Calculated properties

| crystal | system | functional | remark | result |
|---|---|---|---|---|
| reaction in water in which H2O2, acting with HCl, oxidizes the Ge–Si bond of GeH(OH)2-SiH3 (a molecular model of SiGe) | 3 further explicit waters, etchant at 1 mol/L, its parts already together, multistep oxidation | ωB97M-V/SMD//B3LYP-D4 | this method missed its lab check; no saddle was found, so a constrained structure stands in for it | G(TS2) − G(separated reactants) for the Ge–Si bond-breaking step at 25 °C 51.1 kJ/mol |
| Si-Br bond scission by HF in the halogen-etched Si model cluster SiH2(SiH3)-Br in water | 3 further explicit waters, etchant at 1 mol/L, associative path | r²SCAN-D4/SMD//B3LYP-D4 | this method missed its lab check; no saddle was found, so a constrained structure stands in for it | G(TS2) − G(separated reactants) for the Si–Br bond-breaking step at 25 °C 2.1 kJ/mol |
| wet-etch reaction in which aqueous NH2O⁻ breaks the Ge-Ge bond of germanium modeled as a GeH(GeH3)(OH)-GeH3 cluster | 3 further explicit waters, etchant at 1 mol/L, associative path | LC-ωPBE-D3(BJ)/SMD//B3LYP-D4 | this method missed its lab check; the vibrations don't confirm a saddle | Gibbs free energy ΔG at 25 °C of the second transition state, in which the Ge–Ge bond breaks, referenced to infinitely separated reactants 81.3 kJ/mol |
| oxidation of the Ge–Sn bond in the GeSn cluster model GeF3-SnH3 by HO2⁻ in water | 3 further explicit waters, etchant at 1 mol/L, multistep oxidation | ωB97M-V/SMD//B3LYP-D4 | this method missed its lab check; no saddle was found, so a constrained structure stands in for it | Gibbs free energy change ΔG on going from the separated reactants to the second TS (Ge–O bond formation) at 25 °C 27.0 kJ/mol |
| aqueous cleavage of the Si-Si bond of Si(OH)-Si at a corner of a ten-atom cage cut from silicon and capped with H, as on a (111) face (a cluster model of silicon) by water (helped by H3PO4) | 3 further explicit waters, etchant at 1 mol/L, associative path | ωB97M-V/SMD//B3LYP-D4 | this method missed its lab check; no saddle was found, so a constrained structure stands in for it; in ωB97M-V/SMD it lies below a neighboring minimum, so is no barrier from that side | Gibbs free energy ΔG at 25 °C of the second transition state, in which the Si–Si bond breaks, referenced to infinitely separated reactants 97.8 kJ/mol |
| Si–C bond scission by water in the low-k SiOCH cluster model Si(CH3)(OH)2–CH3 under aqueous conditions | 3 further explicit waters, in pure water, dissociative path | DLPNO-CCSD(T)/CBS//B3LYP-D4 plus ωB97M-V/SMD solvation | this method missed its lab check; no saddle was found, so a constrained structure stands in for it | Gibbs free energy change ΔG on going from the separated reactants to the second TS (Si–O bond formation) at 25 °C 119.2 kJ/mol |
| aqueous cleavage of the Si-Si bond of SiF-Si at a corner of a ten-atom cage cut from silicon and capped with H, as on a (111) face (a cluster model of silicon) by water (helped by NH3) | 3 further explicit waters, etchant at 1 mol/L, associative path | PBE0-D3(BJ)/SMD//B3LYP-D4 | this method missed its lab check; no saddle was found, so a constrained structure stands in for it | Gibbs free energy ΔG at 25 °C of the second transition state, in which the Si–Si bond breaks, referenced to infinitely separated reactants 46.8 kJ/mol |
| hydrolytic Si–O scission aided by H3PO4(aq) in the Si(CH3)F2-OSiH3 cluster representing a low-k SiCOH dielectric | 3 further explicit waters, etchant at 1 mol/L, associative path | ωB97M-V/SMD//B3LYP-D4 | this method missed its lab check; in ωB97M-V/SMD it lies below a neighboring minimum, so is no barrier from that side | ΔG of TS2 vs. separated reactants (H transfer, 25 °C) 60.2 kJ/mol |
| reaction Si(OH)3-SiH(SiH3)2 + OH⁻ (Si-Si cleavage, aqueous, Si cluster model) | 3 further explicit waters, etchant at 1 mol/L, associative path | ωB97M-V/C-PCM//B3LYP-D4 | this method missed its lab check; in ωB97M-V/SMD it lies below a neighboring minimum, so is no barrier from that side | Gibbs free energy ΔG at 25 °C of the second transition state, in which the Si–Si bond breaks, referenced to infinitely separated reactants -1.1 kJ/mol |
| aqueous SiH(GeH3)(SiH3)-GeH3 + OH⁻ reaction (Si–Ge cleavage, SiGe cluster model) | 3 further explicit waters, etchant at 1 mol/L, associative path | PBE0-D3(BJ)/SMD//B3LYP-D4 | this method missed its lab check; no saddle was found, so a constrained structure stands in for it | G(TS2) − G(separated reactants) for the Si–Ge bond-breaking step at 25 °C 32.9 kJ/mol |
| aqueous Si(SiH3)2(OH)-GeH3 + HF2⁻ reaction (Si–Ge cleavage, SiGe cluster model) | 3 further explicit waters, etchant at 1 mol/L, associative path | ωB97M-V/C-PCM//B3LYP-D4 | this method missed its lab check; no saddle was found, so a constrained structure stands in for it; in ωB97M-V/SMD it lies below a neighboring minimum, so is no barrier from that side | G(TS2) − G(separated reactants) for the Si–Ge bond-breaking step at 25 °C 43.4 kJ/mol |
| aqueous cleavage of the Si-O bond of Si(OH)2-O in the ring Si(OH)2O(SiH2O)3 (a cluster model of SiO2) by HF2⁻ with NH4⁺ | 3 further explicit waters, etchant at 1 mol/L, its parts already together, associative path | PBE0-D3(BJ)/SMD//B3LYP-D4 | this method missed its lab check; in ωB97M-V/SMD it lies below a neighboring minimum, so is no barrier from that side | ΔG of TS2 vs. separated reactants (H transfer, 25 °C) 41.9 kJ/mol |
| the aqueous cleavage of the Si-O bond of Si(OH)2F-OH by water (helped by H3PO4) | 3 further explicit waters, etchant at 1 mol/L, associative path | LC-ωPBE-D3(BJ)/SMD//B3LYP-D4 | this method missed its lab check; in ωB97M-V/SMD it lies below a neighboring minimum, so is no barrier from that side | ΔG(TS2, 2 H transfers) vs. separated reactants at 25 °C 40.3 kJ/mol |
| Si–Si bond cleavage in the SiGe cluster model Si(OH)3-Si(SiH3)2GeH3 by OH⁻ in aqueous solution | 3 further explicit waters, etchant at 1 mol/L, associative path | r²SCAN-D4/SMD//B3LYP-D4 | this method missed its lab check; in ωB97M-V/SMD it lies below a neighboring minimum, so is no barrier from that side | Gibbs free energy ΔG at 25 °C of the second transition state, in which the Si–Si bond breaks, referenced to infinitely separated reactants 5.8 kJ/mol |
| aqueous cleavage of the Ge-Ge bond of GeH3-GeH3 (a cluster model of germanium) by OH⁻ with N(CH3)4⁺ | 3 further explicit waters, etchant at 1 mol/L, its parts already together, direct path with no adduct | LC-ωPBE-D3(BJ)/SMD//B3LYP-D4 | this method missed its lab check; a structure keeps a stray imaginary mode | ΔG of TS2 vs. separated reactants (H transfer, 25 °C) 106.5 kJ/mol |
| water-induced In–P bond scission in aqueous In(OH)2(H2O)-PH2 (a molecular model of InP) | 4 further explicit waters, in pure water, hydrolysis | r²SCAN-D4/SMD//B3LYP-D4 | this method missed its lab check; in ωB97M-V/SMD it lies below a neighboring minimum, so is no barrier from that side; includes the metal's uptake of water; the metal may hold too few waters | G(TS2) − G(separated reactants) for the In–P bond-breaking step at 25 °C 16.4 kJ/mol |
| the aqueous oxidation of the Ge-H bond of Ge(GeH3)F2-H (a cluster model of germanium) by peracetic acid | 3 further explicit waters, etchant at 1 mol/L, multistep oxidation | ωB97M-V/C-PCM//B3LYP-D4 | this method missed its lab check; probably too high, as this functional overestimates saddles with a long O-O bond | free energy of the second transition state (H–O bond forming, Ge–H and O–O bonds breaking, hydrogen transfer) with respect to the isolated reactants at 25 °C 131.1 kJ/mol |
| Si-N bond-breaking reaction in wet etching of silicon nitride (modeled as a Si(NH2)3-NH2 cluster) by aqueous HF2⁻ with NH4⁺ | 3 further explicit waters, etchant at 1 mol/L, its parts already together, associative path | LC-ωPBE-D3(BJ)/SMD//B3LYP-D4 | this method missed its lab check | ΔG of TS2 vs. separated reactants (H transfer, 25 °C) -26.7 kJ/mol; G_rel of the 3rd intermediate (adduct, T = 25 °C, zero at isolated reactants) -37.4 kJ/mol |
| cleavage of Si(C(CH3)3)(OH)2-OSiH3 at its Si-O bond by HF in water, as a cluster model for a low-k film or a silane monolayer | 3 further explicit waters, etchant at 1 mol/L, associative path | r²SCAN-D4/SMD//B3LYP-D4 | this method missed its lab check; in ωB97M-V/SMD it lies below a neighboring minimum, so is no barrier from that side | ΔG of TS2 vs. separated reactants (H transfer, 25 °C) 57.3 kJ/mol; Gibbs energy ΔG of the Si–O bond-breaking transition state TS3 at 25 °C referenced to infinitely separated reactants 57.9 kJ/mol |
| HF2⁻-induced rupture of the Si–Cl bond of SiH3-Cl in aqueous media | 3 further explicit waters, etchant at 1 mol/L, associative path | DLPNO-CCSD(T)/CBS//B3LYP-D4 plus ωB97M-V/SMD solvation | this method missed its lab check; no saddle was found, so a constrained structure stands in for it | G(TS2) − G(separated reactants) for the Si–Cl bond-breaking step at 25 °C -18.1 kJ/mol |
| Si–N bond-breaking reaction of Si(NH2)2(OH)-NH2 (a cluster representing silicon nitride) with HF and H3PO4 in water | 3 further explicit waters, etchant at 1 mol/L, its parts already together, associative path | ωB97M-V/C-PCM//B3LYP-D4 | this method missed its lab check; in ωB97M-V/SMD it lies below a neighboring minimum, so is no barrier from that side | ΔG(TS2, 2 H transfers) vs. separated reactants at 25 °C -26.5 kJ/mol; Gibbs free energy of TS3 (H transfer) relative to the separated reactants at 25 °C -57.7 kJ/mol; ΔG(TS5) vs. separated reactants (2 H transfers, 25 °C) -77.8 kJ/mol |
| cleavage of the Si–O bond of Si(OH)F2-OH by F⁻ in water | 3 further explicit waters, etchant at 1 mol/L, associative path | ωB97M-V/SMD//B3LYP-D4 | this method missed its lab check; in ωB97M-V/SMD it lies below a neighboring minimum, so is no barrier from that side | ΔG(TS2, 2 H transfers) vs. separated reactants at 25 °C 63.8 kJ/mol; free energy of the third transition state (Si-O bond breaking with hydrogen transfer) with respect to the isolated reactants at 25 °C 64.4 kJ/mol |
| Si–N bond-breaking reaction of Si(NH2)(OH)2-NHSiH3 (a cluster representing silicon nitride) with HF and HCl in water | 3 further explicit waters, etchant at 1 mol/L, its parts already together, associative path | LC-ωPBE-D3(BJ)/SMD//B3LYP-D4 | this method missed its lab check; in ωB97M-V/SMD it lies below a neighboring minimum, so is no barrier from that side | ΔG of TS2 vs. separated reactants (H transfer, 25 °C) -50.5 kJ/mol |
| the aqueous cleavage of the Ge-N bond of GeF3-NH2 (a cluster model of the oxidised surface of a nitride of Ge) by OH⁻ | 3 further explicit waters, etchant at 1 mol/L, associative path | DLPNO-CCSD(T)/CBS//B3LYP-D4 plus ωB97M-V/SMD solvation | this method missed its lab check; in ωB97M-V/SMD it lies below a neighboring minimum, so is no barrier from that side | Gibbs free energy change ΔG on going from the separated reactants to the second TS (Ge–O bond formation) at 25 °C -55.3 kJ/mol |
| the aqueous cleavage of the Si-N bond of Si(OH)3-NHSi(CH3)3 (a cluster model of SiCN) by water (helped by H3PO4) | 3 further explicit waters, etchant at 1 mol/L, associative path | ωB97M-V/C-PCM//B3LYP-D4 | this method missed its lab check; in ωB97M-V/SMD it lies below a neighboring minimum, so is no barrier from that side | ΔG of TS2 vs. separated reactants (H transfer, 25 °C) 24.4 kJ/mol |
| Si-N bond scission by aqueous HF in SiF3-NHSiH3 (a model cluster for Si3N4) | no further explicit waters, etchant at 1 mol/L, associative path | LC-ωPBE-D3(BJ)/SMD//B3LYP-D4 | this method missed its lab check; no saddle was found, so a constrained structure stands in for it | G(TS2) − G(separated reactants) for the Si–N bond-breaking step at 25 °C -8.2 kJ/mol |
| aqueous oxidation of the Si-Si bond of Si(OH)3-SiH2PH2 (a cluster model of phosphorus-doped silicon) by H2O2 | 3 further explicit waters, etchant at 1 mol/L, multistep oxidation | r²SCAN-D4/SMD//B3LYP-D4 | this method missed its lab check; in ωB97M-V/SMD it lies below a neighboring minimum, so is no barrier from that side | ΔG of TS2 vs. separated reactants (H transfer, 25 °C) 48.6 kJ/mol |
| aqueous YCl2(H2O)-OY(OH)2(H2O) + HF2⁻ reaction (Y–O cleavage, Y2O3 cluster model) | 3 further explicit waters, etchant at 1 mol/L, a path on which the metal first binds the new group | ωB97M-V/C-PCM//B3LYP-D4 | this method missed its lab check; includes the metal's uptake of water; the metal may hold too few waters; forms with a further bridge, which can be much lower, were left out | Gibbs free energy change ΔG on going from the separated reactants to the second TS (Y–F bond formation) at 25 °C -202.2 kJ/mol |
| the aqueous cleavage of the Si-O bond of Si(CF3)(OH)2-OSiH3 (a cluster model of a low-k film or a silane's monolayer) by H3PO4 | 3 further explicit waters, etchant at 1 mol/L, associative path | PBE0-D3(BJ)/SMD//B3LYP-D4 | this method missed its lab check; in ωB97M-V/SMD it lies below a neighboring minimum, so is no barrier from that side | ΔG of TS2 vs. separated reactants (H transfer, 25 °C) 36.0 kJ/mol |
| Si–N scission of a water-solvated silicon nitride cluster (Si(NHSiH3)2F-NHSiH3) by HF in combination with the H3O⁺ cation | 3 further explicit waters, etchant at 1 mol/L, its parts already together, associative path | LC-ωPBE-D3(BJ)/SMD//B3LYP-D4 | this method missed its lab check; in ωB97M-V/SMD it lies below a neighboring minimum, so is no barrier from that side | ΔG of TS2 vs. separated reactants (H transfer, 25 °C) -14.5 kJ/mol |
| Si–Sn bond cleavage in SiH2(OH)-SnH3 (a cluster model of SiGeSn) by F⁻ in aqueous solution | 3 further explicit waters, etchant at 1 mol/L, associative path | PBE0-D3(BJ)/SMD//B3LYP-D4 | this method missed its lab check; no saddle was found, so a constrained structure stands in for it; in ωB97M-V/SMD it lies below a neighboring minimum, so is no barrier from that side | G(TS2) − G(separated reactants) for the Si–Sn bond-breaking step at 25 °C 31.4 kJ/mol |
| cleavage of the Si–Cl bond in the SiH(SiH3)2–Cl cluster model of halogen-etched silicon by HF2⁻ in aqueous solution | 3 further explicit waters, etchant at 1 mol/L, associative path | LC-ωPBE-D3(BJ)/SMD//B3LYP-D4 | this method missed its lab check; no saddle was found, so a constrained structure stands in for it | G(TS2) − G(separated reactants) for the Si–Cl bond-breaking step at 25 °C 2.9 kJ/mol |